Computed values

DFT-PBEsol gives In2AlN2As (Imm2) a lowest optical phonon frequency at Γ (imaginary shown as negative) of 99.62 cm⁻¹.